When monoclinic InAgGeTe<sub>2</sub>S<sub>2</sub> (space group C2, monoclinic) is calculated with PBEsol+D3, the electron effective mass is 0.36 electron masses. When monoclinic SnCaAu<sub>2</sub>Se<sub>2</sub>Te<sub>2</sub> (space group C2, monoclinic) is calculated with PBEsol, the electron effective mass is 0.25 electron masses. When tetragonal In<sub>2</sub>CS (space group P-4m2, tetragonal) is calculated with PBEsol (remark: doubtful), the electron effective mass is 0.05 electron masses. We ran HSEsol on Bi1 O12 Sc6 Y1 (space group R-3, #148) (remark: doubtful) and found that its electron effective mass is 1.96 electron masses. We ran HISS on cubic Au<sub>3</sub>N (space group Pm-3m, cubic) and found that its electron effective mass is 0.19 electron masses. When Zn5SeTe4 (space group Imm2) is calculated with r2SCAN, the electron effective mass is 0.12 electron masses. When trigonal CaSrLi<sub>2</sub>As<sub>2</sub> (space group P-3m1, trigonal) is calculated with r2SCAN, the electron effective mass is 0.46 electron masses. We ran optB88-vdW on tetragonal Ga<sub>5</sub>NAs<sub>4</sub> (space group I-4, tetragonal) (remark: doubtful: the gap is so narrow that the bands may be inverted) and found that its electron effective mass is 0.02 electron masses. When monoclinic SnSrS<sub>3</sub> (space group C2/m, monoclinic) is calculated with vdW-DF-cx (remark: doubtful: the gap is so narrow that the bands may be inverted), the electron effective mass is 0.78 electron masses. We ran r2SCAN+D3(BJ) on monoclinic CuYLa<sub>2</sub>O<sub>6</sub> (space group P2/m, monoclinic) and found that its electron effective mass is 2.00 electron masses. When monoclinic ZrCu<sub>2</sub>Na<sub>2</sub>Se<sub>4</sub> (space group C2/m, monoclinic) is calculated with HSE06, the electron effective mass is 0.38 electron masses. When rhombohedral Cd<sub>3</sub>Mg<sub>2</sub>S<sub>2</sub>Se<sub>3</sub> (space group R3m, rhombohedral) is calculated with BEEF-vdW, the electron effective mass is 0.14 electron masses. We ran mTASK on monoclinic RaTe<sub>2</sub> (space group C2/c, monoclinic) and found that its electron effective mass is 0.16 electron masses. When Sr2AlGa3S4Se4 (space group Pm) is calculated with r2SCAN, the electron effective mass is 0.50 electron masses. When trigonal ScY<sub>2</sub>Li<sub>3</sub>S<sub>3</sub>Te<sub>3</sub> (space group P31m, trigonal) is calculated with AM05, the electron effective mass is 1.11 electron masses. We ran PBEsol on rhombohedral ZnMg<sub>3</sub>Se<sub>4</sub> (space group R-3m, rhombohedral) and found that its electron effective mass is 0.26 electron masses. We ran TASK on trigonal AlGaAg<sub>2</sub>O<sub>4</sub> (space group P-3m1, trigonal) and found that its electron effective mass is 0.46 electron masses. We ran TM on K2PtSe2 (space group Cmc21) and found that its electron effective mass is 0.62 electron masses. When tetragonal InBF<sub>4</sub> (space group I-42m, tetragonal) is calculated with r2SCAN, the electron effective mass is 0.74 electron masses. We ran PBEsol+U on monoclinic Cu<sub>2</sub>NaPSeS<sub>3</sub> (space group Cm, monoclinic) (remark: doubtful) and found that its electron effective mass is 0.24 electron masses. We ran LDA+U on monoclinic VBiO<sub>4</sub> (space group C2/m, monoclinic) and found that its electron effective mass is 1.87 electron masses. When rhombohedral CrBiO<sub>3</sub> (space group R-3c, rhombohedral) is calculated with PBEsol+SOC (remark: not the ground state; doubtful: the gap is so narrow that the bands may be inverted), the electron effective mass is 0.62 electron masses. When AuN2Te (space group P-1) is calculated with HSE06+D3(BJ), the electron effective mass is 0.70 electron masses. When tetragonal TlZnCsCl<sub>4</sub> (space group I4mm, tetragonal) is calculated with r2SCAN, the electron effective mass is 0.83 electron masses.